r²SCAN gives Ca3La3RuPd5Sn3 in Amm2, No. 38 a bulk modulus B0 of 71 GPa.